Simulation summary

crystal & space group & system & method & result \\
\hline
Ba10Bi3Sb3 & #189 & 121Sb Mössbauer effect & r²SCAN+rVV10 & antimony isomer shift referenced to InSb 1.04 mm/s; Sb quadrupole interaction eQV_zz -3.02 mm/s; Sb-site Vzz 6.88 ×10²¹ V/m²; EFG asymmetry parameter η at the Sb site 0.34 \\
TlGeSbSe3 & #11 & 121Sb Mössbauer effect & r²SCAN+rVV10 & antimony isomer shift referenced to InSb -7.85 mm/s; Sb quadrupole interaction eQV_zz 1.34 mm/s; Sb-site Vzz -3.06 ×10²¹ V/m²; EFG asymmetry parameter η at the Sb site 0.77 \\
Ag7Au3Sb & #156 & 121Sb Mössbauer effect & r2SCAN meta-GGA & antimony isomer shift referenced to InSb -1.14 mm/s; Sb quadrupole interaction eQV_zz -2.19 mm/s; Sb-site Vzz 4.99 ×10²¹ V/m²; EFG asymmetry parameter η at the Sb site 0.00 \\
FeSbO2Br & #4 & 121Sb Mössbauer effect & r²SCAN+rVV10 & antimony isomer shift referenced to InSb -5.10 mm/s; Sb quadrupole interaction eQV_zz 12.70 mm/s; Sb-site Vzz -29.0 ×10²¹ V/m²; EFG asymmetry parameter η at the Sb site 0.15 \\
antiperovskite Sr3SbN & - & 121Sb Mössbauer effect & r²SCAN+rVV10 & antimony isomer shift referenced to InSb 1.63 mm/s; Sb quadrupole interaction eQV_zz 0.00 mm/s \\
Pd8PtSb2 & #71 & 121Sb Mössbauer effect & r2SCAN meta-GGA & antimony isomer shift referenced to InSb 1.83 mm/s; Sb quadrupole interaction eQV_zz 0.48 mm/s; Sb-site Vzz -1.10 ×10²¹ V/m²; EFG asymmetry parameter η at the Sb site 0.82 \\
Hf2Ti3Sb2 & C2/m & 121Sb Mössbauer spectrum & r2SCAN meta-GGA & antimony isomer shift referenced to InSb 2.14 mm/s; Sb quadrupole interaction eQV_zz -3.73 mm/s; Sb-site Vzz 8.50 ×10²¹ V/m²; EFG asymmetry parameter η at the Sb site 0.38 \\
AcSbS3 & #11 & 121Sb Mössbauer effect & r²SCAN+rVV10 & antimony isomer shift referenced to InSb -2.27 mm/s; Sb quadrupole interaction eQV_zz 12.00 mm/s; Sb-site Vzz -27.4 ×10²¹ V/m²; EFG asymmetry parameter η at the Sb site 0.07 \\